Calculated properties

At the HSE06 level, the magnesium-yttrium pair (Mg_Hf–Y_Zr) in HfZrO4 (HZO) in Pc, monoclinic (an ordered alloy) (remark: the host may rearrange around Mg_Hf–Y_Zr(0)) shows a transition level above valence band (0/-1) of 1.18 eV and a transition level below conduction band (0/-1) of 4.41 eV.
According to HSE06, oxygen substituting for fluorine (O_F) in β-yttrium trifluoride (site 4c at 0.48 0.25 0.91) has a zero phonon line (electron capture at charge 0) of 6.03 eV, a relaxation energy (electron capture at charge 0) of 2.11 eV, a mean phonon energy (electron capture at charge 0) of 39 meV, a lower bound on the Huang Rhys factor (electron capture at charge 0) of 54.0, a classical barrier to nonradiative capture (electron capture at charge 0) of 1.82 eV and an emission peak if radiative (electron capture at charge 0) of 3.92 eV.
According to r²SCAN+rVV10, a neutral tungsten-site vacancy (V_W) in Td-tungsten telluride (site 2a at 0 0.59 0.49, W-rich) has a defect formation energy of 2.12 eV.
At the r2SCAN level, ZnNi2O4 in I4_1/a, tetragonal shows a site moments (Ni) of 0.86 μB and a site moments (O) of 0.05 μB.
According to r²SCAN with HSE06 band edges, Si on Ga's site in AgCd2GaS4 in Pmn21 (remark: further charges may be stable) has a transition level above valence band (+1/0) of 2.19 eV and a transition level below conduction band (+1/0) of 0.03 eV.
According to r2SCAN, the (0001) facet of HoAu3Al7 in R-3c, rhombohedral (outermost layer a half layer of Ho, subsurface 3 Al) has an outer atoms move out from slab middle (Ho) of -0.22 Å.
According to r2SCAN, Br migration by the interstitial mechanism in GaP in F-43m (zinc-blende, charge -1) (remark: The lowest form's or the saddle's largest moves, in the smaller cell and then in HSE06, add up to over 0.8 Å, so HSE06's value is less sure) has a migration barrier (in all three dimensions) of 1.14 eV.
At the r²SCAN with HSE06 band edges level, B vacancy in Pb4O(BO3)(PO4) in P21/c shows a transition level above valence band (+2/+1) of 0.90 eV, a transition level below conduction band (+2/+1) of 3.01 eV, a transition level above valence band (+1/-1) of 1.39 eV, a transition level below conduction band (+1/-1) of 2.52 eV, a transition level above valence band (-1/-3) of 1.43 eV and a transition level below conduction band (-1/-3) of 2.49 eV.
According to r2SCAN, the (0001) facet of shandite-type Ni3Tl2S2 (outermost layer a half layer of Tl, subsurface S) has a work function of 4.43 eV.
At the r²SCAN+U level, the (100) surface of LaV(PO4)2 in C2 (ending in O over O) shows a surface energy of 1.04 J/m2.
According to r²SCAN with HSE06 band edges, an oxygen self-interstitial (O_i) in Mg2Mo3O8 in P6_3mc, hexagonal (in the growth that favours it most) (remark: further charges may be stable) has a formation energy with Fermi level in mid gap of 3.71 eV.
At the r2SCAN level, a chemically disordered alloy of Ni0.233Fe0.767Al in Pm-3m, cubic (remark: The cell didn't keep the structure that is given, since it was strained by 5%, so its values are those of a distorted form) shows a mean lengths of the given structures bonds (Ni–Al) of 2.49 Å and a mean lengths of the given structures bonds (Fe–Al) of 2.53 Å.
At the r2SCAN level, the (1 1 0) facet of AuGeP in C2, monoclinic (outermost layer P, subsurface Au, from the bulk band edges) shows an ionization energy of 5.35 eV.
At the r2SCAN level, the aluminum-magnesium pair (Al_Hf–Mg_Hf) in HfO2 (hafnia) in Pca2_1, orthorhombic (remark: the host may rearrange around Al_Hf–Mg_Hf(0); the host may rearrange around Mg_Hf(0)) shows a binding energy (positive if they attract) (Al_Hf(0) + Mg_Hf(0) → Al_Hf–Mg_Hf(0)) of 1.24 eV.
According to r2SCAN, W2O3(PO4)2 in Pnma, orthorhombic has a nearest neighbours (P–O) of 1.49 Å and a nearest neighbours (W–O) of 1.69 Å.
According to r²SCAN with HSE06 band edges, a sulfur-site vacancy (V_S) in Mg2ZnSe2S in Cmc2_1, orthorhombic (in the growth that favours it most) has a formation energy with Fermi level in mid gap of 2.23 eV.